Crystal, Method, Remark, Result
"BP:Be ([Be] = 10^18.25 cm⁻³, growth temperature 1100 °C, anion share 0.5)", our DFT code (r²SCAN), an upper limit, log10 of the number of compensating elementary charges per cm³ 12
4H polytype of SiC containing 10^17.3 Al dopant atoms/cm³ after growth at 1600 °C with anion share 1, HSE06 defect energies in mass action, an upper limit, log10 of the number of compensating elementary charges per cm³ 12
solid solution of 5% Ge in Si grown at 580 °C and containing 10^16.1 In dopant atoms per cm³, "HSE with exchange set by host (25% Si, 33% Ge)", an upper limit, log10 of the number of compensating elementary charges per cm³ 12
"SnS:Tl ([Tl] = 10^18.53 cm⁻³, growth temperature 400 °C, anion share 1)", VASP (PBEsol with hybrid band edges), an upper limit, log10 of the number of compensating elementary charges per cm³ 12
"as-grown Ge:Ga (Ga concentration 10^20.47 cm⁻³, growth at 900 °C)", our DFT code (r²SCAN), an upper limit, log10 of the number of compensating elementary charges per cm³ 12
"MoS2:Nb ([Nb] = 10^19.4 cm⁻³, growth temperature 1100 °C, anion share 0.9)", VASP (PBEsol), an upper limit, log10 of the number of compensating elementary charges per cm³ 12
Li-doped CuGaO2 (10^18.5 cm⁻³) grown at 900 °C with an anion share of 0.54 and a Cu share of 1, VASP (PBEsol with hybrid band edges), -, log10 of the number of compensating elementary charges per cm³ 17.64
"aluminum-doped 4H-SiC with a doping concentration of 10^17.6 cm⁻³, annealed at 1200 °C after growth at 1400 °C, an anion share of 1 and a hydrogen pressure of 10^−1 bar", HSE06 defect energies in mass action, "hydrogen from H2 or its compound with the anion, whichever gives it the lower chemical potential; an upper limit", log10 of the number of compensating elementary charges per cm³ 12
"GaAs, doped with 10^18.45 cm⁻³ Zn, grown at 600 °C with anion share 0.45 and 10^−1 bar of hydrogen, annealed at 550 °C", HSE (33% exact exchange) defect energies in mass action, an upper limit, log10 of the number of compensating elementary charges per cm³ 12
"Ge, doped with 10^20.45 cm⁻³ Ga and 10^20 cm⁻³ Sn, grown at 750 °C", our DFT code (r²SCAN), an upper limit, log10 of the number of compensating elementary charges per cm³ 12
"MoSe2:Nb ([Nb] = 10^20.3 cm⁻³, growth temperature 950 °C, anion share 0.7)", VASP (PBEsol with hybrid band edges), an upper limit, log10 of the number of compensating elementary charges per cm³ 12
solid solution of 46% Si in Ge grown at 750 °C and containing 10^19.6 Ga dopant atoms per cm³, "HSE (25% exact exchange in Si, 33% in Ge) defect energies with mass action", an upper limit, log10 of the number of compensating elementary charges per cm³ 12
"WS2:Ta ([Ta] = 10^20.65 cm⁻³, growth temperature 1100 °C, anion share 0.8)", our DFT code (r²SCAN), an upper limit, log10 of the number of compensating elementary charges per cm³ 12
WS2 doped with phosphorus (10^19.3 cm⁻³) and oxygen (10^16.6 cm⁻³) and annealed at 600 °C following growth at 1100 °C in 10^−4 bar of hydrogen with anion share 0.55, our DFT code (r²SCAN), "hydrogen from H2 or its compound with the anion, whichever gives it the lower chemical potential; an upper limit", log10 of the number of compensating elementary charges per cm³ 12
"GeO2 grown in a hydrogen ambient (10^0 bar, 1300 °C, anion share 1) with Al at a doping level of 10^15.3 cm⁻³ and given a post-growth anneal at 775 °C", our DFT code (r²SCAN), "hydrogen from H2 or its compound with the anion, whichever gives it the lower chemical potential; an upper limit", log10 of the number of compensating elementary charges per cm³ 12
"AlN grown in a hydrogen ambient (10^0 bar, 1100 °C, anion share 1) with Mg at a doping level of 10^16.1 cm⁻³ and given a post-growth anneal at 600 °C", our DFT code (r²SCAN), "hydrogen from H2 or its compound with the anion, whichever gives it the lower chemical potential; an upper limit", log10 of the number of compensating elementary charges per cm³ 12
"sulfur-doped CuI containing 10 mol% CuBr, with a dopant concentration of 10^15 cm⁻³, grown at 180 °C and anion share 0.72", HSE (33% exact exchange) defect energies in mass action, an upper limit, log10 of the number of compensating elementary charges per cm³ 12
"BP incorporating 40% BAs and 10^18.5 beryllium atoms per cm³, grown at 900 °C with anion share 0.4 under a hydrogen pressure of 10^−3 bar and subsequently heat-treated at 575 °C", VASP (PBEsol with hybrid band edges), an upper limit, log10 of the number of compensating elementary charges per cm³ 12
"WSe2 grown in a hydrogen ambient (10^−3.5 bar, 600 °C, anion share 0.3) with Ta at a doping level of 10^17.1 cm⁻³ and given a post-growth anneal at 425 °C", VASP (PBEsol), an upper limit, log10 of the number of compensating elementary charges per cm³ 12
"GaSb:Cd ([Cd] = 10^18.93 cm⁻³, growth temperature 520 °C, anion share 0.5)", HSE (33% exact exchange) defect energies in mass action, an upper limit, log10 of the number of compensating elementary charges per cm³ 12
"SnS:Li ([Li] = 10^18.7 cm⁻³, growth temperature 300 °C, anion share 0.9)", VASP (PBEsol), an upper limit, log10 of the number of compensating elementary charges per cm³ 12
"Cu2O:Li ([Li] = 10^17 cm⁻³, growth temperature 900 °C, anion share 0)", VASP (PBEsol with hybrid band edges), -, log10 of the number of compensating elementary charges per cm³ 18.88; supersaturation in energy terms -0.986 eV
"GaAs, doped with 10^15.4 cm⁻³ Be, grown at 480 °C with anion share 0.8", VASP (PBEsol), an upper limit, log10 of the number of compensating elementary charges per cm³ 12
"BAs:Be ([Be] = 10^19.25 cm⁻³, growth temperature 900 °C, anion share 1)", "HSE (25% exact exchange, 33% in cubic BN) defect energies in mass action", an upper limit, log10 of the number of compensating elementary charges per cm³ 12
"CuAlO2, doped with 10^20.7 cm⁻³ Mg, grown at 1100 °C with anion share 0.55 and copper share 1", VASP (PBEsol with hybrid band edges), -, log10 of the number of compensating elementary charges per cm³ 17.66; log10 concentration at the solubility limit (at./cm³) 20.92; supersaturation in energy terms -0.113 eV
"GaAs:Mg ([Mg] = 10^16.7 cm⁻³, growth temperature 520 °C, anion share 0.6)", our DFT code (r²SCAN), an upper limit, log10 of the number of compensating elementary charges per cm³ 12
solid solution of 50% Si in Ge grown at 475 °C and containing 10^19.5 Ga dopant atoms per cm³, VASP (PBEsol), an upper limit, log10 of the number of compensating elementary charges per cm³ 12
"InP:Mg ([Mg] = 10^15.5 cm⁻³, growth temperature 600 °C, anion share 0.7)", HSE (33% exact exchange) defect energies in mass action, an upper limit, log10 of the number of compensating elementary charges per cm³ 12
"cadmium-doped GaAs containing 50 mol% GaSb, with a dopant concentration of 10^18.43 cm⁻³, grown at 500 °C and anion share 0.3", HSE (33% exact exchange) defect energies with PBEsol corrections in mass action, an upper limit, log10 of the number of compensating elementary charges per cm³ 12
"BP, doped with 10^17.15 cm⁻³ Zn, grown at 1100 °C with anion share 0 and 10^−1 bar of hydrogen, annealed at 700 °C", VASP (PBEsol), an upper limit, log10 of the number of compensating elementary charges per cm³ 12
"3% CuGaS2-alloyed CuAlS2:Be (N_Be = 10^19.5 cm⁻³, T_growth = 950 °C, anion share = 1, Cu share = 1)", HSE (33% exact exchange) defect energies with mass action, -, log10 of the number of compensating elementary charges per cm³ 18.45; supersaturation in energy terms -0.261 eV
"GaP grown in a hydrogen ambient (10^−2 bar, 1000 °C, anion share 0.4) with Zn at a doping level of 10^17.6 cm⁻³ and given a post-growth anneal at 500 °C", our DFT code (r²SCAN), an upper limit, log10 of the number of compensating elementary charges per cm³ 12